DFT results

The reaction N(g) → N(surface) on restructured C54 TiSi2(001) with 0.6 N nm⁻² adsorbed on the initially bare surface (lateral cell area of 1.57 nm²) was studied in RPBE//r2SCAN+rVV10 (remark: not checked against measurements; a rebuilt layer, which a real surface needn't reach), where its average reaction energy from zero to this coverage equals -6.03 eV.

An O atom (neighbours Zn at 2.00 Å (which has 3 O), Zn at 2.02 Å (4 O), In at 2.11 Å (4 O), In at 2.31 Å (6 O); 2.66 Å from the defect) at an O vacancy (charge 0; the missing O was bonded to 2 In and 2 Zn; nearest metals In at 1.8 Å, Zn at 1.8 Å, Zn at 2.5 Å, In at 2.7 Å and Zn at 3.1 Å) in a-InZnO (In:Zn = 1:2) (1 eV line broadening, absolute energy scale set by the measured peak of ZnO) was studied in r2SCAN with a full core hole (remark: such values missed their lab check; a learned potential made the glass), where its photon energy at which the O K-edge absorption cross section first reaches 0.25 Mb equals 531.43 eV, its centroid energy of the O K-edge absorption spectrum between 528 and 548 eV equals 538.26 eV, its energy position of peak 1 of 2 in the O K-edge X-ray absorption near-edge structure equals 534.2 eV and its position of the 2nd of 2 oxygen K-edge absorption peaks equals 546.0 eV.

One impact of a neutral 25 eV Ar atom on initially bare TiN(100), after adding 8.4 Cl per nm² (0° incidence, line of flight 1.36 Å from Cl located 2.2 Å above the top and 1.01 Å from N located 0.3 Å under the top, surface temperature 0 K, at the frame of greatest force on the projectile) was studied in DFT-r2SCAN (remark: not checked against measurements; one trajectory, not a mean), where its potential energy relative to the slab at rest and the projectile at infinity equals 12.78 eV.

Within HSE06-D3(BJ)//r2SCAN+rVV10, the reaction O-SiH2(NHtBu)* + NH2 → O-SiH(NHtBu)* + NH3 (hydrogen abstraction by a radical; following O-H* + SiH2(NHtBu)2 → O-SiH2(NHtBu)* + tBuNH2; the grafted Si is bonded to one O of the surface) on (101) face of α-cristobalite (SiO2) bearing 4.9 single silanols (≡Si–OH) per square nanometre (periodic cell with a 1.63 nm² cross section) (remark: not checked against measurements; no other adsorption site was searched) is found to have a pre-reaction adsorption energy (negative = energetically favorable) of -0.50 eV.

Within RPBE on r2SCAN geometries, Pt impurity in Nb4N3 (#139) (chemical potentials bounded by the elemental phases or spontaneous vacancy formation, competing compounds not considered) (remark: not checked against measurements) is found to have a Nb-rich equilibrium activation enthalpy of interstitial diffusion, with its most stable site as the zero of energy of 4.39 eV and a N-rich equilibrium activation enthalpy of interstitial diffusion, with its most stable site as the zero of energy of 5.76 eV.

Within DFT-r2SCAN, an O atom (bonded to 1 In, 2 Ga and 1 Zn; 2.77 Å from the defect) at interstitial H (charge -1; as H on metal; nearest metals Ga at 1.6 Å, Ga at 1.8 Å, Zn at 2.8 Å, Ga at 3.1 Å and In at 3.2 Å) in amorphous oxide with a metal composition of In:Ga:Zn = 1:4:1 (remark: such values missed their lab check; a learned potential made the glass; usually not the lowest form at this charge; the sign means little, as η is near 1) is found to have a ¹⁷O NMR quadrupolar coupling parameter C_Q of 1.97 MHz and a η (EFG) of 0.94.

Within r2SCAN with half a core hole, an O atom (neighbours Ga at 1.85 Å (which has 4 O), Ga at 1.89 Å (5 O), In at 2.28 Å (6 O)) in amorphous In-Ga oxide (In:Ga = 1:2) (defect-free, quenched sample 1, 1 eV broadening, energy scale calibrated to ZnO's measured peak) (remark: not checked against measurements; a learned potential made the glass) is found to have a peak absorption cross section at the oxygen K edge (1st peak out of 3) of 0.99 Mb, a cross section at the 2nd of 3 maxima in the O K-edge NEXAFS of 1.13 Mb and a photoabsorption cross-section σ at the 3rd of 3 O K-edge peaks of 0.80 Mb.

In-doped m-ZrO2 (P21/c), 6.25 cat% In, with 1.56% compensating O vacancies (in-plane cell vectors of the polar phase's (001) plane scaled by -2% biaxial strain, own orientation of lowest energy, one special quasi-random Zr30In2O63 cell) was studied in r2SCAN+rVV10 (remark: not checked against measurements), where its energy relative to the polar o-phase (Pca2_1) film equals -25.0 meV per formula unit.

The reaction NH3 → NH2* + H* (dissociative adsorption) on bare wurtzite ZnO(10-10) (1.34 nm² cell) was studied in transition-state theory on rev-vdW-DF2//r2SCAN+rVV10 (remark: r2SCAN+rVV10 missed its lab check on barriers), where its base-10 log of the elementary-step rate constant, in s⁻¹, from the adsorbed initial state at 100 °C equals 2.9, its base-10 log of the elementary-step rate constant, in s⁻¹, from the adsorbed initial state at 200 °C equals 5.0, its base-10 log of the elementary-step rate constant, in s⁻¹, from the adsorbed initial state at 300 °C equals 6.4 and its base-10 log of the elementary-step rate constant, in s⁻¹, from the adsorbed initial state at 400 °C equals 7.4.

Within r2SCAN+rVV10, the reaction GeH3SiH3(g) → GeH2SiH3* + H* (dissociative adsorption; GeH2SiH3 goes to the Si adatom and H to the Si rest atom) at an adatom and the nearest rest atom (bare Si and bare Si) on adatom-reconstructed clean Si(111)-2×2 (1.54 nm² slab cell) is found to have a Ge-Si bond length of the newly formed bond in the product of 2.39 Å and a H-Si bond length of the newly formed bond in the product of 1.49 Å.

The etch step PF3(g) → F (on 2 Mg) + PF2 (on 2 Mg and 1 O), with the surface's Mg-O parted (PF3 breaking its P-F bond) on unpassivated MgO(100) surface (periodic slab with a lateral area of 1.41 nm²) was studied in r2SCAN+rVV10 (remark: the product is barely a minimum), where its zero-point energy correction to the reaction energy relative to the separated reactants equals 0.02 eV.

Within LC-ωPBE-D3(BJ)/SMD//B3LYP-D4, the scission by HF(aq) with H3PO4(aq) of the Si–N bond in the Si(OH)F2-NHSiH3 cluster model of SiN_x (1 M pre-complexed etchant, +3 explicit H2O, associative route) (remark: this method missed its lab check; no saddle was found, so a constrained structure stands in for it) is found to have a Gibbs free energy of TS3 (Si-N bond cleavage) relative to the separated reactants at 25 °C of -0.2 kJ/mol.

Pb substitutional at the Mo site of freestanding single-layer 2H-MoS2 was studied in DFT-HSE06 (remark: a charge is only barely stable; such values missed their lab check), where its (−/2−) defect level above the top of the valence band equals 2.12 eV, its (−/2−) defect level below the bottom of the conduction band equals 0.10 eV and its defect level ε(-1/-2) with respect to the vacuum level equals -4.25 eV.

A free-standing (0001) nanofilm (thickness 0.71 nm) of tungsten monocarbide (#187) (5-atomic-layer slab, W termination on both surfaces, ordered Cl overlayer adsorbed on the upper one at a coverage of 6.8 atoms/nm², 300 K, current ∥ [1-100]) was studied in PBEsol + non-self-consistent spin-orbit coupling on rescaled r2SCAN geometries (remark: not checked against measurements; the adsorbed atoms are so close that they probably repel and overlap), where its ballistic Landauer conductance per unit width at μ − EF = -0.2 eV equals 4.80 G₀/nm, its ballistic Landauer conductance per unit width at μ − EF = -0.1 eV equals 5.04 G₀/nm, its ballistic Landauer conductance per unit width at μ − EF = +0.1 eV equals 5.20 G₀/nm and its ballistic Landauer conductance per unit width at μ − EF = +0.2 eV equals 5.39 G₀/nm.

Within HSE06 on r2SCAN geometries, Zn-doped Si3Ge (P-4m2, 2.08% of Si sites substituted, 7.5×10²⁰ cm⁻³) (long-range-ordered alloy, q = 0 dopant with periodic images, nearest neighbors 2 Si and 2 Ge, r2SCAN lattice of the undoped host, site point group mm2, no SOC) (remark: not checked against measurements; another form is close in energy, and other methods may prefer it) is found to have a Γ→Z conduction valley energy at fraction 0.33 relative to the conduction band edge (undoped host) of 0.179 eV and a doping-induced change in the energy of the conduction valley at 0.33 of the way along Γ→Z relative to the CBM of 0.006 eV.

Within r2SCAN+rVV10//rev-vdW-DF2, SiH2I2* dissociation into SiHI2* and H* on Si-terminated Mo3Si(110) with 7.4 preadsorbed Br atoms per nm² (simulation cell of 1.35 nm² in the surface plane) (remark: the same calculation in rev-vdW-DF2 missed its lab check on clean surfaces' barriers; the layer rearranges into a higher form than its reference, and a lower one may exist; any barrier to entering the layer is left out; only an estimate, as no saddle converged) is found to have an ETS relative to the gas-phase reactant of 0.48 eV.

HfS2 (P-3m1) with Cl on 2.08% of the S sites (6.2×10²⁰ cm⁻³) (bulk layered crystal, periodic array of neutral dopants, at the undoped r2SCAN+rVV10 lattice, no spin-orbit coupling) was studied in HSE06 on r2SCAN+rVV10 geometries (remark: not checked against measurements), where its carrier group velocity at the Fermi surface divided by that of the pristine host band, corrected for the array's zone folding equals 0.98, its unfolded spectral weight at the Fermi wave vector kF equals 85 %, its proportion of the band's wavefunction weight on Cl sites at E = EF equals 0.3 % and its site-projected band weight at the Fermi surface (replaced atom, before doping) equals 0.4 %.

Within LC-ωPBE-D3(BJ)/SMD//B3LYP-D4, the attack of HF2⁻, accompanied by NH4⁺, that cleaves the Mo–O bond of MoO2(OH)-OMoO2OH (a molecular model of MoO3) in water (extra explicit H2O: 3, etchant: 1 mol/L, preassociated, pathway: metal binds incoming ligand first) (remark: this method missed its lab check; includes the metal's uptake of water; the metal may hold too few waters; forms with a further bridge, which can be much lower, were left out) is found to have a relative Gibbs energy of the pre-reactive complex (25 °C, separated reactants as zero) of -1.2 kJ/mol, a relative Gibbs energy ΔG of the intermediate (bond uncleaved, incoming non-water group bound to the metal, 25 °C, separated reactants as zero) of -31.3 kJ/mol and a ΔG(separated reactants → product complex) at 25 °C of -2.6 kJ/mol.

Within LAK ΔSCF on r2SCAN geometries, an In atom (neighbours O at 2.09, 2.18, 2.21, 2.34 and 2.43 Å; H at 1.74 Å; nearest metal Ga at 3.11 Å; 1.74 Å from the defect) at interstitial H (charge -1; as H on metal; nearest metals In at 1.7 Å, In at 2.1 Å, In at 2.9 Å, Ga at 3.0 Å and In at 3.6 Å) in a-InGaO (In:Ga = 3:1) (remark: not checked against measurements; a learned potential made the glass; usually not the lowest form at this charge; includes a lasting rearrangement of the glass; without the cell's charged background, about 0.2 eV higher per unit of positive charge) is found to have an In 3d core-level binding energy shift relative to the In average in the defect-free film of -0.10 eV.

A C atom (in CH3In; bonded to 3 H and In) of reacted InMe3 (split into CH3In (on C and Si), CH3 (on Si) and CH3 (on C)) on clean hexagonal 4H-SiC(11-20) (adsorbate coverage of 0.93 per nm²) was studied in r2SCAN ΔSCF on r2SCAN+rVV10 geometries (remark: not checked against measurements; other products may be lower), where its C 1s XPS chemical shift vs. gas-phase In(CH3)3 (C bonded to 3 H and In) equals -0.52 eV, its ground-state (initial-state) contribution to the C 1s binding-energy shift relative to C bonded to 3 H and In in gaseous InMe3 equals 1.04 eV and its ΔBE_FS(C 1s) vs. C bonded to 3 H and In in gas-phase In(CH3)3 equals -1.56 eV.

B at the Σ7 twist grain boundary on the (111) plane of fcc Cu (A = 1.16 nm² per solute) was studied in DFT-r2SCAN (remark: only its sign was checked against measurements), where its free-surface minus interface segregation energy per solute atom (Rice-Wang, negative = embrittling), with the solute at its as-cleaved surface site equals 0.86 eV and its ΔW_sep per unit area, no solute redistribution after cleavage equals 0.12 J m⁻².

Within RPBE//r2SCAN+rVV10, the reaction B(C2H5)3(g) → B(C2H5)2* + C2H5* (dissociative adsorption; B(C2H5)2 goes to the N atom and C2H5 to the Al atom) at two bonded surface atoms (bare Al and bare N) on clean AlN(11-20) (1.07 nm² cell) (remark: not checked against measurements) is found to have a pre-reaction adsorption energy (negative = energetically favorable) of -0.23 eV and a reaction energy ΔEr with respect to the isolated reactants of -0.38 eV.

A Ga atom (bonded to 4 O; 2.39 Å from the defect) at an O vacancy holding two H (charge +2; as one H on metal and a hydroxyl; the missing O was bonded to 2 Ga and 1 Zn; nearest metals Ga at 1.8 Å, Ga at 2.1 Å, Zn at 2.5 Å, Ga at 2.9 Å and Ga at 3.1 Å) in a-GaZnO (Ga:Zn = 5:1) was studied in HSE06 on r2SCAN geometries (remark: such values missed their lab check; a learned potential made the glass), where its ⁷¹Ga NMR quadrupolar coupling parameter C_Q equals 16.6 MHz.

An O atom (bonded to 1 In and 3 Zn; 2.79 Å from the defect) at an O vacancy holding one H (charge -1; as H on metal; the missing O was bonded to 2 In and 1 Zn; nearest metals Zn at 1.9 Å, In at 2.1 Å, In at 2.2 Å, Zn at 2.6 Å and Zn at 2.9 Å) in a-InZnO (In:Zn = 1:3) was studied in HSE06 on r2SCAN geometries (remark: such values missed their lab check; a learned potential made the glass; it may ionize in a larger cell; metals trap two of the electrons, and in HSE06 such forms are almost never as stable as charge +1), where its ¹⁷O NMR quadrupolar coupling parameter C_Q equals 3.08 MHz.